compound	space group	method	density of states within about 0.4 eV of the Fermi level [states/eV per atom]
Re1 Si1 Ti1	#157	AM05	0.274
Rh1 Zr2	#140	AM05	1.255